Simulation summary

With HSE06, we obtain for tellurium(IV) oxide (space group Fm3̄m, cubic) a net moment of 0.00 μB per atom.